Simulation summary

PBEsol on r2SCAN+rVV10 geometries predicts that the 4-cation-layer free-standing (001) slab of α-PbO2-structured SnO2 (Pbcn) (indexing cell: 4.7 × 5.7 × 5.2 Å, adsorbates: none) (remark: not checked against measurements; it may have no barrier to the lower form; only metastable) has a magnitude of the vacuum-level step across the film of 0.00 eV.
RPBE//rev-vdW-DF2 gives *MoBr3 → *MoBr2 + *Br on Mo5Si3(110) (Si-terminated) (remark: this method puts whole depositions too far uphill) a reaction energy with each species adsorbed separately of -0.20 eV.
r2SCAN+rVV10 predicts that a C atom (bonded to 3 H and C; one of 2 alike) of intact adsorbed HNEt2 on clean α-Al2O3(0001) (surface coverage 0.73 nm⁻²) has a r(C-H) of 1.09 Å, a C-C bond distance of 1.52 Å and a height above the topmost non-hydrogen atom of the adsorbate-free surface of 2.9 Å.
RPBE at r2SCAN's lattice predicts that a substitutional Mg atom complexed with a H interstitial defect in carbon [No. 227] (charge 0, Cs symmetry, local vibrational mode: the highest of 2, mainly a stretch of C-H) (remark: may depend on the cell's size and k-points; rough, as the stretch pulls hard on its neighbours) has a vibrational frequency in the harmonic approximation of 3351 1/cm.
TASK gives an N vacancy with added H and F near the interface of Al2O3 on GaN(0001) (1.5 Å from the Al2O3/Ga-face GaN(0001) interface (interface 1), on the GaN side) (remark: one site in one model; one charge is only metastable; includes a wider rearrangement of the stack; an unsure charge correction; the same calculation in HSE06 missed its lab check) a (-1/-3) charge transition level above the VBM of GaN of 3.64 eV and a (-2/-3) charge transition level above the VBM of GaN of 3.64 eV.
r2SCAN on HSE06 geometries gives Y replacing Hf complexed with a H interstitial defect in ferroelectric orthorhombic hafnium dioxide (charge +1, spin 1/2, about C1 symmetry, nucleus: H with 1 O at 0.97 Å, 2 Hf at 2.42 Å and 1 Y at 2.75 Å, part of the defect, 2.98 Å from the atom with the most spin) (remark: the electron may be partly the host's own) an A_iso(¹H) of -0.12 MHz, a ¹H anisotropic hyperfine constant b (A∥ = a + 2b) of 2.16 MHz and an atomic spin population (Voronoi partitioning) of -0.001 electrons.
r2SCAN+rVV10 gives the etch step (*O)3SiCl + HCl(g) + H2O(g) → (*O)2SiCl2 + *OH + H2O(g) (HCl breaking the Si-O back bond, with H2O as the proton's relay) on α-cristobalite SiO2(101) with 4.9 Cl per nm² (1.63 nm² cell) (remark: this method missed its lab check on barriers; a better way to the gas may need less) a largest forward energy span between any two states of the reaction profile, including desorption of 1.90 eV.
HSE06 on r2SCAN geometries gives a Ga atom (bonded to 4 O; 1.63 Å from the defect) at an O vacancy (charge +2; the missing O was bonded to 3 Ga; nearest metals Ga at 1.6 Å, Ga at 2.5 Å, Ga at 2.7 Å, Ga at 3.2 Å and Ga at 3.3 Å) in amorphous form of Ga2O3 (remark: such values missed their lab check; a learned potential made the glass) a C_Q (e²qQ/h) of ⁷¹Ga of 22.5 MHz.
ωB97M-V//ωB97X-D3(BJ) predicts that gaseous Ni(dmae)2 (name: bis(2-dimethylaminoethoxo)nickel) has a spin degeneracy of the electronic ground state of 1.
B3LYP-D4/C-PCM gives the second transition state of Ga-N bond breaking during aqueous etching of GaN with HF (modeled by the GaF2(H2O)-NHGa(OH)2(H2O) cluster) (3 further explicit waters, etchant at 1 mol/L, a path on which the metal first binds the new group; at this point: Ga-N breaks and H transfer) a Ga–N(leaving group) distance of 2.871 Å and a magnitude of the imaginary frequency ν‡ of 178 1/cm.
r2SCAN on r2SCAN+rVV10 geometries gives the reaction Zr-O + NH3 → Zr-NH2 + H-O of one molecule with one Zr-O bond in amorphous ZrSiO4 (at the bond with the lowest transition state found) (remark: barely checked against measurements; a learned potential made the glass; probably about 0.2 eV too low, to judge by coupled cluster on molecules; the search is unsure in glasses with a metal; the attacked bond doesn't fully break) an energy barrier relative to the most stable pre-reaction complex at the bond of 0.85 eV.
HISS predicts that C on S's site in 2H-MoS2 [P63/mmc] (net spin 0 μB at charge 0 and 1 μB at charge -1) (remark: this method missed its lab check) has a (0/1-) thermodynamic transition level above the valence band edge of 0.60 eV and a (0/1-) thermodynamic transition level below the conduction band edge of 0.73 eV.
r2SCAN predicts that oxygen vacancy (V_O) in the vicinity of the Al2SiO5/GaN(0001) interface (0.8 Å into the amorphous Al2SiO5 from interface 1, the Ga face, (0001), of GaN against Al2SiO5, total charge 0, reaction: the O vacancy + H2 → 2 H on its cations) (remark: one path at one site in one model; the reactants have a lower arrangement; not checked against measurements) has an initial-state energy relative to the isolated neutral site and gas-phase H2 of 0.93 eV.
r2SCAN ΔSCF on r2SCAN+rVV10 geometries gives a C atom (bonded to 3 H and N; one of 6 alike) of intact adsorbed ZrCp(NMe2)3 on bare Al(111) (coverage 0.91 per nm²) (remark: not checked against measurements; partly dissociated, with a bond stretched by over 18%) an initial-state part of the C 1s shift (relative to C bonded to 3 H and N in gaseous ZrCp(NMe2)3, after adding the adsorbate-free surface's work function) of 1.03 eV.
r2SCAN+rVV10 gives wz-GaN with a cation-site In concentration of 16.7% ((0001)-oriented film at 0% epitaxial strain, biaxial, one Ga40In8N48 special quasirandom structure, uniform switching through the hexagonal layered (h-BN-type) phase) (remark: not checked against measurements) a polarization switching barrier of 552.3 meV per formula unit, an energy of the polarization-reversed state with respect to the starting state, for a fixed dopant arrangement of 0.2 meV per formula unit and a ferroelectric polarization P_s along c, half of the total reversal 2P_s of 128.8 μC cm⁻².
HSE06 ΔSCF on r2SCAN+rVV10 geometries gives a surface Cl atom (bonded to Si of the adsorbate; 1.7 Å above the adsorbate-free surface's top heavy atom) beside reacted SiF2 (turned into ClF2Si (with Cl from the slab, on Si)) on 2×1-reconstructed Si(100) slab with both atoms of every dimer singly Cl-terminated (surface coverage 0.85 nm⁻²) (remark: its lab check passed, but had no case like this; other products may be lower) a Cl 2p3/2 core-level binding energy (CLBE, from the surface's pre-adsorption vacuum level, aligned to one measured peak) of 205.35 eV.
r2SCAN predicts that an O vacancy with added 2 H near the interface of HfO2/SiO2 on Si(001) (model 2) (0.0 Å deep in Si, interface 1, top SiO2/Si(001) interface) (remark: one site in one model; a metastable level in HSE06; the same calculation in HSE06 missed its lab check) has a defect level (+2/+1) above E_V of silicon of 0.21 eV.
r2SCAN predicts that migration of the C interstitial in rhodium monosilicide [No. 62] (C at the maximum of the energy profile for [100] diffusion, with 3 Rh and 2 Si as neighbors) has a q_Bader(C) of -1.30 e and a C Bader volume of 9.7 Å³.
HSE06 predicts that Co on B's site in BN [F-43m] (charge +1, spin 1/2, about Cs symmetry, nucleus: N with 4 B at 1.54 to 1.57 Å, 3.96 Å from the atom with the most spin) has a PAW-sphere p spin population of the atom of 0.011 electrons.
one-shot HSE06 on r2SCAN+rVV10 orbitals and geometries gives a freestanding (100)-oriented ZrO2 thin film 6 cation layers thick, cut from the ferroelectric orthorhombic Pca2_1 phase (polarization axis c, 1×2 in-plane supercell, no surface passivation, 1 Zr replaced by Be plus 1 O vacancy per 51 Å², substitution in the cation layer nearest the surface) (remark: not checked against measurements) a solution energy per Be, taking up wurtzite BeO and giving off monoclinic ZrO2 of 0.331 eV per Be.
r2SCAN predicts that an extra Y atom in amorphous AlN (charge +1, mean over cells' lowest sites) (remark: a learned potential made the glass) has a net spin moment of 0.0 Bohr magnetons.
PBEsol ΔSCF on r2SCAN+rVV10 geometries predicts that an O atom (in C7H12HfNO; bonded to H and Hf, and to Ta of the surface) of the adsorbed product of the step O-Hf(C5H5)(NMe2)2* + H2O → O-Hf(C5H5)(NMe2)(OH)* + HNMe2 (earlier: HfCp(NMe2)3 binds at O-H and loses NMe2 as HNMe2) on amorphous Ta2O5 with 4.7 OH groups/nm² (surface coverage 0.79 nm⁻²) (remark: its lab check passed, but had no case like this; one small patch, and a learned potential made the glass; the surface is metastable, as it has a lower form; the product may have lower forms) has an O 1s core-level binding energy (CLBE, from the surface's pre-adsorption vacuum level, aligned to one measured peak) of 536.77 eV and an O 1s relative binding energy (substrate line set to zero) of 1.43 eV.
r2SCAN+rVV10//rev-vdW-DF2 gives *SiBrCH3 → *SiCH3 + *Br over Mo(110) (remark: the same calculation in rev-vdW-DF2 missed its lab check; the saddle is mainly another motion than the bond's breaking) a barrier height from the adsorbed reactant to the transition state of 0.05 eV.
optB88-vdW on rev-vdW-DF2 geometries gives an ordered monolayer of the thiol C6H6S (R-SH → RS* + H*, R = phenyl, H* on a surface anion) on bare anatase TiO2(101) (remark: not checked against measurements; a small difference, which magnifies errors; at one density or more, not every molecule is bonded to the surface; at one density or more, protons moved, so the layer isn't quite the equation's product) a ΔE per added molecule (3.45 → 5.17 molecules/nm², ΔE < 0 favorable) of -0.5 eV.